r²SCAN+rVV10 run on amorphous Al2O3 surface with 7.2 OH groups per nm², band of the symmetric Si-C stretch of CH3 bonded to Si (mixed with the Al-O stretch of O bonded to Al and Si; one mode per cell) at the reacting site after the step O-H* + SiMe3(NMe2) → O-SiMe3* + HNMe2, 1.1 nm² surface cell (remark: such values missed their lab check in r2SCAN+rVV10; one small patch, and a learned potential made the glass; the product may have lower forms) finished: harmonic wavenumber = 653 cm-1, harmonic wavenumber with D in place of H = 583 cm-1
PBEsol at r²SCAN's lattice run on hexagonal La2O3 (P-3m1), Al on La's site next to Si on La's site, charge -1, C1 symmetry, local vibrational mode: the 3rd highest of 7, mainly a stretch of O-Si (remark: its lab check passed, but had no case like this; the structure may be metastable in r2SCAN) finished: harmonic wavenumber = 647 cm-1
r²SCAN+rVV10 run on α-cristobalite SiO2(101) surface with 4.9 single silanol groups per nm², band of the O-H stretch of weakly hydrogen-bonded OH bonded to Si (the lower in wavenumber of 2 such; one mode per cell) at the reacting site before the step O-HfBr3* + NH3 → O-HfBr2(NH2)* + HBr (earlier: HfBr4 binds at O-H and loses Br as HBr), 1.6 nm² surface cell (remark: such values missed their lab check in r2SCAN+rVV10) finished: harmonic wavenumber = 3627 cm-1, harmonic wavenumber with D in place of H = 2642 cm-1
r²SCAN+rVV10 run on bare (110)-oriented Mo, band of the rock of CH3 bonded to C (mixed with the skeletal bend at CH bonded to two C and N; skeletal bend at N bonded to two C and two Mo; the 6th highest in wavenumber of 8 such; one mode per cell) at the reacting site after the step SiH3(NiPr2) → SiH3* + NiPr2*, 1.1 nm² surface cell (remark: such values missed their lab check in r2SCAN+rVV10; the product may have lower forms) finished: harmonic wavenumber = 452 cm-1, harmonic wavenumber with D in place of H = 382 cm-1
rev-vdW-DF2 run on bare (111)-oriented Ir, band of the antisymmetric deformation of CH3 bonded to N (mixed with the umbrella of CH3 bonded to N; the lower in wavenumber of 2 such; one mode per cell) at the reacting site after the step Ti(NMe2)4 → Ti(NMe2)3* + NMe2*, 1.0 nm² surface cell (remark: such values missed their lab check in r2SCAN+rVV10; the product may have lower forms) finished: harmonic wavenumber = 1347 cm-1
r²SCAN+rVV10 run on bare (0001)-oriented Ru, band of the symmetric N-C stretch of CH3 bonded to N (5 modes per cell) at the reacting site after the step Ta(NMe2)5 → Ta(NMe2)4* + NMe2*, 1.0 nm² surface cell (remark: such values missed their lab check in r2SCAN+rVV10; the product may have lower forms) finished: harmonic wavenumber (intensity-weighted mean) = 966 cm-1, harmonic wavenumber with D in place of H = 846 cm-1
RPBE at r²SCAN's lattice run on 4H-silicon carbide (No. 186), C_i–C_i pair, 4H polytype, charge +1, Cs symmetry, local vibrational mode: the 3rd highest of 4, shared by the defect's C and C finished: harmonic wavenumber = 1201 cm-1
DFT (PBEsol) run on amorphous Si3N4 with 4.3 NH2/nm² and 4.3 NH/nm², band of the scissor of NH2 bonded to Si (4 modes per cell) at the reacting site before the step N-H* + HfCl4 → N-HfCl3* + HCl, 1.2 nm² surface cell (remark: such values missed their lab check in r2SCAN+rVV10; one small patch, and a learned potential made the glass) finished: harmonic wavenumber (intensity-weighted mean) = 1481 cm-1